Simulation summary

crystal & space group & method & calculated max. energy gap near E$_F$ [eV] & calculated electronic gap between occupied and empty levels [eV] \\
\hline
ordered Hg$_{0.5}$Zn$_{0.5}$C$_2$N$_2$Se$_2$ & P1 & HSE & 3.552 & 3.552 \\
indium niobate (InNbO$_4$) & Pnc2 & WC & 3.199 & 3.199 \\